Computed values

## the reactant complex of the gas-phase reaction Al(CH3CH(CH3)O)(CH3)2 + SiF(OSiH3)3 → Al(CH3CH(CH3)O)(CH3)F + Si(CH3)(OSiH3)3, singlet; second reactant: a molecular model of a fluoride; surface modeled: silica
ωB97X-D3(BJ) results
S − ΣS(free reactants) at 298 K, 1 bar: -231.0 J/(mol K)
aluminum–oxygen interatomic distance for the additional bond joining the reactants: 1.89 Å
Mayer bond index of the additional Al–O bond joining the two reactants: 0.55
oxygen–silicon interatomic distance for the additional bond joining the reactants: 1.91 Å
Mayer bond index of the additional O–Si bond joining the two reactants: 0.58
net Hirshfeld charge on the first reactant moiety: 0.06 e

## hydroxylated rutile SnO2(110) with 4.7 terminal and 4.7 bridging OH per nm², Ti atom (in Cl3Ti; bonded to 3 Cl, and to 2 O of the surface) of the adsorbed product of the step O-H* + TiCl4 → O-TiCl3* + HCl, surface concentration Γ = 0.78 nm⁻²
r2SCAN ΔSCF on r2SCAN+rVV10 geometries results
remark: its lab check passed, but had no case like this; its calibration, in a metal, may not carry over; the product may have lower forms; less sure for a transition metal in a compound
Ti 2p3/2 BE (vs. E_vac of the adsorbate-free surface, one-point calibration to experiment): 462.80 eV

## N dopant at the O site of amorphous In-Ga-O with cation ratio In:Ga = 1:5, for E_F at the conduction band minimum and ½N2 and ½O2 reservoirs, at the oxygen site formerly bound to gallium at 1.86 and 1.89 Å and indium at 2.08 Å
HSE06 results
remark: a learned potential made the glass; not checked against measurements, and a related check on crystals missed; one site in one model
E_form, charge state -1: 3.54 eV

## alpha-quartz SiO2 [#154], Zr_Si-O_i pair, ground-state configuration in each charge state
HSE06 results
remark: not checked against measurements
relaxation volume (charge state -1, electron reservoir at the VBM): 33.3 Å3
relaxation volume of the defect with charge -1, electron chemical potential at the CBM: 16.5 Å3

## amorphous In-Ga-Zn oxide (In:Ga:Zn = 2:3:1), Ga atom (bonded to 4 O; to 5 O without the defect; 3.16 Å from the defect) at an O vacancy with one H 2.9 Å away (charge -1; as H on metal; the missing O was bonded to 2 In and 2 Ga; the metals nearest to the vacant site are Zn at 0.9 Å, In at 2.2 Å, In at 2.4 Å, Ga at 2.6 Å and Zn at 3.4 Å)
LAK on r2SCAN geometries results
remark: such values missed their lab check; a learned potential made the glass; metals trap two of the electrons, and in HSE06 such forms are almost never as stable as charge +1; the sign means little, as η is near 1
quadrupole interaction constant C_Q of the ⁷¹Ga nucleus: -10.6 MHz

## a-SiOₓ (x = 1.5, Si44O66 model), reaction Si-O + NH3 → Si-NH2 + H-O of one molecule with one Si-O bond, before reaction, molecule next to a 1.63 Å scissile bond chosen as representative, where the attacked silicon has 4 O ligands and the leaving oxygen binds 2 Si at 156° to the bond
r2SCAN+rVV10 results
remark: the glass is a bond-switching model
distance of the departing oxygen atom from the attacked silicon atom: 1.63 Å
distance between the attacked Si and the N of the molecule: 3.28 Å
distance of the transferred hydrogen atom from the molecule's nitrogen atom: 1.02 Å
internuclear distance r from the migrating H to the leaving-group O: 2.55 Å

## gaseous SiHBr, name: bromosilylene
binary-encounter-Bethe (BEB) theory on G0W0 levels//ωB97X-D3(BJ) results
remark: not checked against measurements
energy of the electron-impact ionisation cross-section maximum: 56 eV

## hydroxylated cubic bixbyite Y2O3(111) (3.1 bridging OH/nm²), surface Y atom (bonded to 5 O, and to O of the adsorbate; 1.3 Å below the adsorbate-free surface's top heavy atom) beside the adsorbed product of the step OH* + CF3COOH → O2CCF3* + H2O, surface concentration Γ = 0.52 nm⁻²
r2SCAN ΔSCF on r2SCAN+rVV10 geometries results
remark: its lab check passed, but had no case like this; its calibration, in a metal, may not carry over; the product may have lower forms; less sure for a transition metal in a compound
Y 3d5/2 BE (vs. E_vac of the adsorbate-free surface, one-point calibration to experiment): 160.13 eV

## monoclinic ZrO2 [P21/c], N on O's site next to Sr on Zr's site, charge +2, spin 1/2, on the O site with 3 Zr at a mean 2.09 Å, about C1 symmetry, nucleus: Sr with 7 O at 2.28 to 3.05 Å, part of the defect, 3.39 Å from the atom with the most spin
r2SCAN on HSE06 geometries results
C_Q(⁸⁷Sr): 134 MHz
Voronoi spin population of the atom: 0.001 electrons

## Si dangling bond back-bonded to two Si and one O near the Al2O3/Si(001) interface, 0.6 Å into the Si from interface 1, the upper (001) face of Si against Al2O3, total charge -1, reaction: Si-H → H in one of that atom's back bonds
r2SCAN + transition-state theory with a kT/h prefactor results
remark: one path at one site in one model; a carrier stays in the bands, so the reacting atoms have another charge; the same calculation in HSE06 missed its lab check
log10(k_forward [s⁻¹]), ZPE included, at 125 °C: -11.5
log10(k_forward [s⁻¹]), ZPE included, at 400 °C: -1.3

## cyclo[CH2CH2CH2CH2CH2] adsorbed on Si/Ti-terminated Ti5Si3(0001)
optB88-vdW//rev-vdW-DF2 results
remark: the same calculation in rev-vdW-DF2 missed its lab check on binding energies; the program warned about an electronic state
harmonic Gibbs free energy of adsorption at 10 Pa and 200 °C: 0.64 eV
harmonic Gibbs free energy of adsorption at 10 Pa and 300 °C: 0.91 eV
harmonic Gibbs free energy of adsorption at 10 Pa and 400 °C: 1.17 eV

## adsorbed SiH3SiH2 on Me-amd-precovered (3.1 nm⁻²) Ru(0001), 1.59 nm² cell, Me-amd: N,N'-dimethylacetamidinate
r2SCAN+rVV10//rev-vdW-DF2 results
remark: the same calculation in rev-vdW-DF2 missed its lab check on clean surfaces; an adsorbate has partly split
formation energy relative to SiH4(g) and H2(g): -3.73 eV

## bond cleavage in HCOOH* to yield HCOO* and H* on Ir(111) with an acetylacetonate adlayer of 3.1 ligands nm⁻², 1.61 nm² cell, acac: acetylacetonate
optB88-vdW//rev-vdW-DF2 results
remark: the same calculation in rev-vdW-DF2 missed its lab check on clean surfaces' barriers; the layer has a lower arrangement that the search missed; counts from the reactant's rearranged layer; the top may be too high, as its layer is in a higher form than the reactant's; the search may have missed a lower arrangement of the layer; any barrier to entering the layer is left out
saddle-point energy with respect to the gaseous reactant: 0.15 eV

## (010)-cut slab of θ-Al2O3 (C2/m) with 10 cationic layers and vacuum on both sides, reference cell for hkl: 11.8 × 2.9 × 5.6 Å, adsorbate loading per face: 6 H2O per 64 Å²
r2SCAN+rVV10 results
remark: not checked against measurements
⟨M–O⟩ bond length of 3-coordinated surface O atoms: 1.81 Å
average Bader charge of 3-fold coordinated surface O: -1.65 e
⟨M–OH⟩ bond length for surface OH on 1 metal center: 1.84 Å
mean QTAIM charge of surface OH with 1 nearest-neighbour cation: -0.81 e
average M–OH bond length for surface OH coordinated to 2 cations: 1.83 Å
average Bader charge of surface OH bonded to 2 cations: -0.86 e

## a-Ga-Zn-O (cation ratio Ga:Zn = 1:2), Ga atom (bonded to 4 O; 3.92 Å from the defect) at an O vacancy holding one H (charge +1; as H on metal; the missing O was bonded to 1 Ga and 2 Zn; nearest metals Ga at 1.7 Å, Zn at 1.9 Å, Zn at 3.3 Å, Zn at 3.3 Å and Ga at 3.3 Å)
r2SCAN results
remark: not checked against measurements; a learned potential made the glass; without the cell's charged background, about 0.2 eV higher per unit of positive charge; with the core hole its sign may differ
initial-state ΔBE(Ga 1s) vs. the Ga mean in the defect-free film: -0.26 eV
defect-induced initial-state shift in the Ga 1s binding energy of the same atom: -0.03 eV

## aminated monoclinic HfO2(001), with 3.8 bridging NH2 and 3.8 bridging OH per nm², O atom (in C5HF6O2; bonded to C; accepting an H bond from O) of reacted hexafluoroacetylacetone (enol) (split into C5HF6O2 (on Hf) and H (on O)), coverage 0.95 per nm²
HSE06 ΔSCF on r2SCAN+rVV10 geometries results
remark: not checked against measurements; the surface is metastable, as it has a lower form; other products may be lower
shift in O 1s binding energy from O bonded to C in gaseous Hhfac: -2.61 eV

## 4H-SiC [#186], Be_Si-N_C pair, 4H polytype, charge 0, spin 1/2, on the hexagonal site of C and the hexagonal site of Si, about Cs symmetry, nucleus: Be with 2 C at 1.81 to 1.82 Å and 1 N at 1.89 Å, part of the defect, 2.22 Å from the atom with the most spin
DD-PBE0 on HSE06 geometries results
remark: the sign means little, as η is near 1
e²qQ/h (⁹Be): 1.28 MHz

## the gas-phase ligand exchange InF3 + SiH2I2 → InF2I + SiH2FI
collision theory for hard spheres 5 Å across results
remark: not checked against measurements; no saddle was found, and the real rate may be far lower
upper limit to log₁₀ k at 100 °C (high-pressure limit, k in cm³ molecule⁻¹ s⁻¹): -9.7
upper limit to log₁₀ k at 200 °C (high-pressure limit, k in cm³ molecule⁻¹ s⁻¹): -9.6
upper limit to log₁₀ k at 300 °C (high-pressure limit, k in cm³ molecule⁻¹ s⁻¹): -9.6
upper limit to log₁₀ k at 400 °C (high-pressure limit, k in cm³ molecule⁻¹ s⁻¹): -9.5

## polar Pca2₁ phase of ZrO2 with 6.25 cat.% Al and 3.12 cat.% W, no applied stress, Zr29Al2WO64 quasirandom supercell (one configuration), homogeneous reversal via polar-spacer layer interchange
LDA results
remark: not checked against measurements
energy of the switched state relative to the initial state, with the dopant sites unchanged: 9.9 meV per formula unit
spontaneous polarization P_s (half the switched charge along c): 50.5 μC cm⁻²

## interstitial oxygen in amorphous gallium zinc oxide (Ga:Zn = 1:1)
r2SCAN results
remark: a learned potential made the glass; not checked against measurements, and a related check on crystals missed
standard deviation of the (0/-2) charge transition level over sites: 0.19 eV
site-to-site standard deviation of the charge transition level ε(0/-2) relative to the VBM: 0.21 eV

## amorphous mixed oxide of indium, gallium and zinc in the atomic proportions 5:1:6, H atom (of a hydroxyl; nearest O at 0.973 and 2.23 Å; its O has In at 2.17 Å (which has 5 O), Zn at 2.25 Å (5 O), In at 2.37 Å (5 O)) at an O vacancy holding two H (charge +2; as one H on metal and a hydroxyl; the missing O was bonded to 1 In and 2 Zn; nearest metals Zn at 1.9 Å, Zn at 2.0 Å, In at 2.2 Å, Zn at 2.7 Å and Zn at 3.1 Å)
HSE06 on r2SCAN geometries results
remark: such values missed their lab check, which had only other elements; a learned potential made the glass
²H quadrupole coupling constant C_Q: 0.279 MHz
η (EFG): 0.06

## amorphous mixed oxide of indium, gallium and zinc in the atomic proportions 1:2:1, Ga atom (with a share of the trapped electrons; neighbours O at 1.84, 1.91 and 2.02 Å; nearest metal Ga at 2.43 Å; 2.09 Å from the defect) at an O vacancy holding one H (charge -1; as H on metal; the missing O was bonded to 2 Ga and 1 Zn; nearest metals Ga at 1.4 Å, Ga at 2.1 Å, Zn at 2.6 Å, Ga at 2.9 Å and Ga at 3.1 Å)
HSE06 ΔSCF on r2SCAN geometries results
remark: not checked against measurements; a learned potential made the glass; it may ionize in a larger cell; metals trap two of the electrons, and in HSE06 such forms are almost never as stable as charge +1; without the cell's charged background, about 0.2 eV higher per unit of positive charge
ΔE_B(Ga 2p) with respect to the pristine-film Ga average: -0.73 eV

## beta-Ga2O3, point defect Os_Ga, on Ga bonded to 6 O at 2.00 Å on average, magnetization 3 μB per cell at charge +2 and 2 μB per cell at charge +1
HISS + one-dimensional multiphonon theory with HSE06 coupling results
remark: from an extrapolated curve; other routes probably dominate; depends on where the coupling is taken; such values missed their lab check badly, and real capture can be far faster
direct non-radiative multiphonon capture cross-section for electrons at 300 K, defect initially in charge state +2: 5.2e-23 cm²

## interstitial H near the interface of SiO2 on GaN(1-100), 3.5 Å into the amorphous SiO2 from interface 2, bonded to 1 O at charge +1, bonded to 1 Si at charge -1
HSE06 results
remark: one site in one model; its depth differs with its charge; this method missed its lab check
(+1/-1) charge transition level above the VBM of GaN: 3.00 eV
distance below the GaN CBM of the Fermi level at which charge states +1 and -1 have equal formation energy: 0.21 eV
+1/-1 CTL referenced to the VBM of amorphous SiO2: 4.16 eV
E_C − E_t (+1/-1, a-SiO2): 3.31 eV